{"formula": "CeNiSi", "sg": "No. 109", "xc": "LDA+U", "average DOS within approximately ±0.2 eV of the Fermi level [states/eV per atom]": 1.582}
{"formula": "Hf2NbMo3", "sg": "No. 166", "case": "ε_biax = -2% in the (0001) plane", "xc": "r2SCAN", "average DOS within approximately ±0.2 eV of the Fermi level [states/eV per atom]": 0.558, "ΔE vs. the undeformed cell [meV per atom]": 15.44, "mean biaxial stress (tension positive) [GPa]": -6.807}
{"formula": "Sc4RhCu2Pb", "sg": "R-3m", "xc": "PBEsol", "cell volume per atom [Å^3/atom]": 18.2}
{"formula": "ZrAs2O6F2", "sg": "No. 164", "case": "uniaxial strain ε = +1.2% along [0001]", "xc": "HSE06+D3", "theoretical lowest direct band-gap energy E_dir [eV]": 5.888, "ΔE vs. the undeformed cell [meV per atom]": -0.151, "uniaxial stress σ (positive in tension) [GPa]": 0.171}